compound & space group & method & result \\
\hline
CuPtCl4 & C2/c & r2SCAN+U+rVV10 & nearest neighbours (Cu–Cl) 2.26 Å; nearest neighbours (Pt–Cl) 2.29 Å \\
LaRuGe & P4/nmm & r2SCAN meta-GGA & nearest neighbours (Ru–Ge) 2.52 Å; nearest neighbours (La–Ru) 3.07 Å \\
LaZrAs & P4/nmm & r2SCAN+rVV10 & nearest neighbours (Zr–As) 2.88 Å; nearest neighbours (La–As) 3.15 Å \\
NbMoB3 & Cmcm & r2SCAN meta-GGA & nearest neighbours (B–B) 1.79 Å; nearest neighbours (Mo–B) 2.28 Å; nearest neighbours (Nb–B) 2.42 Å \\
Bi5Se5S2 & C2/m & r2SCAN+rVV10 & nearest neighbours (Bi–S) 2.74 Å; nearest neighbours (Bi–Se) 2.83 Å \\
V5Ru3 & Cmmm & r2SCAN meta-GGA & nearest neighbours (V–V) 2.56 Å; nearest neighbours (V–Ru) 2.57 Å \\
C10H10Na2O8S2 & P21/c & r2SCAN+rVV10 & nearest neighbours (H–O) 0.97 Å; nearest neighbours (H–C) 1.08 Å; nearest neighbours (C–C) 1.37 Å; nearest neighbours (O–S) 1.45 Å; nearest neighbours (Na–O) 2.29 Å \\
Hf2ZrZn & P4/mmm & r2SCAN meta-GGA & nearest neighbours (Hf–Zn) 2.88 Å; nearest neighbours (Hf–Zr) 3.15 Å \\
MgPt3Cu2 & Cmmm & r2SCAN meta-GGA & nearest neighbours (Pt–Cu) 2.62 Å; nearest neighbours (Mg–Pt) 2.67 Å \\
C8H10N4NiO6S2 & P-1 & r2SCAN+rVV10 & nearest neighbours (Ni–O) 2.01 Å \\
UCm6O12 & R-3 & r2SCAN meta-GGA & nearest neighbours (U–O) 2.10 Å; nearest neighbours (Cm–O) 2.30 Å \\
Ba6SbSe4 & Cmcm & r2SCAN+rVV10 & nearest neighbours (Ba–Se) 3.23 Å; nearest neighbours (Ba–Sb) 3.49 Å \\
Ag2PO4 & Fddd & r2SCAN meta-GGA & nearest neighbours (P–O) 1.55 Å; nearest neighbours (Ag–O) 2.19 Å \\
SrGaBi & Pnma & r2SCAN+rVV10 & nearest neighbours (Ga–Ga) 2.67 Å; nearest neighbours (Ga–Bi) 2.87 Å; nearest neighbours (Sr–Bi) 3.33 Å \\
Cu2FeCl6 & P-1 & r2SCAN+U+rVV10 & nearest neighbours (Cu–Cl) 2.18 Å; nearest neighbours (Fe–Cl) 2.21 Å \\
Ir2ZnSi & Fm-3m & r2SCAN meta-GGA & nearest neighbours (Ir–Si) 2.57 Å; nearest neighbours (Ir–Zn) 2.57 Å \\
NiSi(BO3)2 & R-3 & r2SCAN+U & nearest neighbours (B–O) 1.38 Å; nearest neighbours (Si–O) 1.79 Å; nearest neighbours (Ni–O) 2.10 Å \\
Sr2GdCu2NbO8 & I4/mcm & r2SCAN+U & nearest neighbours (Cu–O) 1.94 Å; nearest neighbours (Nb–O) 1.95 Å; nearest neighbours (Gd–O) 2.39 Å; nearest neighbours (Sr–O) 2.73 Å \\
Y4PtInGe4 & C2/m & r2SCAN meta-GGA & nearest neighbours (Pt–Ge) 2.49 Å; nearest neighbours (Ge–Ge) 2.58 Å; nearest neighbours (In–Ge) 2.85 Å; nearest neighbours (Y–Ge) 2.96 Å \\
Cs2KNbPo4 & I-42m & r2SCAN+rVV10 & nearest neighbours (Nb–Po) 2.72 Å; nearest neighbours (K–Po) 3.49 Å; nearest neighbours (Cs–Po) 3.78 Å \\
Ca2Ni3PtGe4 & P-4m2 & r2SCAN meta-GGA & nearest neighbours (Ni–Ge) 2.35 Å; nearest neighbours (Pt–Ge) 2.48 Å; nearest neighbours (Ca–Ge) 3.11 Å \\
Hf3RhN & Cmcm & r2SCAN meta-GGA & nearest neighbours (Hf–N) 2.26 Å; nearest neighbours (Hf–Rh) 2.72 Å \\
PmPo & Fm-3m & r2SCAN+rVV10 & nearest neighbours (Pm–Po) 3.22 Å \\
CaLaCuFeO6 & Pc & r2SCAN+U & nearest neighbours (Fe–O) 1.90 Å; nearest neighbours (Cu–O) 1.93 Å; nearest neighbours (Ca–O) 2.38 Å; nearest neighbours (La–O) 2.42 Å \\
AgPd2Br6 & C2/c & r2SCAN+rVV10 & nearest neighbours (Pd–Br) 2.45 Å; nearest neighbours (Ag–Br) 2.62 Å \\
SiO2 & I4/mmm & r2SCAN meta-GGA & nearest neighbours (Si–O) 1.61 Å \\
CoAu6Zn12 & R-3m & r2SCAN meta-GGA & nearest neighbours (Co–Zn) 2.47 Å; nearest neighbours (Au–Zn) 2.61 Å \\
Cr2FeNi9 & P4/mmm & r2SCAN meta-GGA & nearest neighbours (Fe–Ni) 2.47 Å; nearest neighbours (Ni–Ni) 2.47 Å; nearest neighbours (Cr–Ni) 2.49 Å \\
Li3NdY2Se6 & C2/m & r2SCAN meta-GGA & nearest neighbours (Li–Se) 2.79 Å; nearest neighbours (Y–Se) 2.87 Å; nearest neighbours (Nd–Se) 2.94 Å \\
NiRe2O8·4H2O & P-1 & r2SCAN+U+rVV10 & nearest neighbours (O–H) 0.97 Å; nearest neighbours (Re–O) 1.72 Å; nearest neighbours (Ni–O) 2.03 Å \\
MgNiSn2 & Cmmm & r2SCAN meta-GGA & nearest neighbours (Ni–Sn) 2.58 Å; nearest neighbours (Mg–Ni) 2.77 Å \\
Ca2LaVN4 & Pmn21 & r2SCAN meta-GGA & nearest neighbours (V–N) 1.78 Å; nearest neighbours (Ca–N) 2.24 Å; nearest neighbours (La–N) 2.28 Å \\